The (010) surface of ScZr4In (Cmmm) (14.1 Å film) was studied in r2SCAN, where its mean nearest-neighbour distance equals 3.096 Å, its z_max − z_min of the slab's atomic positions equals 11.68 Å and its shortest nearest-neighbor distance equals 3.096 Å.